DFT results

Crystal & Space group & Functional & Result \\
\hline
HfCoP & No. 187 & HSE06 hybrid DFT & density of electronic states g(E) within roughly 0.2 eV on either side of the Fermi level 0.359 states/eV per atom; average v$_{F}$ 5.554 10⁵ m/s; G$_{H}$ 90.89 GPa; E$_{Hill}$ 237.8 GPa; single-crystal elastic constant C11 366.0 GPa; single-crystal elastic constant C12 205.1 GPa \\
TaTiZn$_{4}$ & No. 47 & HSE03 & density of electronic states g(E) within roughly 0.2 eV on either side of the Fermi level 0.399 states/eV per atom \\
NbPt & Pmma & TM & density of electronic states g(E) within roughly 0.2 eV on either side of the Fermi level 0.843 states/eV per atom; average v$_{F}$ 4.103 10⁵ m/s \\
Ag2HgSnSe2Te2 & Fmm2 & DFT (PBEsol) & density of electronic states g(E) within roughly 0.2 eV on either side of the Fermi level 0.115 states/eV per atom; G$_{H}$ 13.09 GPa; E$_{Hill}$ 36.04 GPa; VRH Poisson's ratio 0.376; polycrystalline longitudinal elastic wave velocity v$_{l}$ 3.172 km s⁻¹; isotropic aggregate V$_{S}$ 1.414 km s⁻¹ \\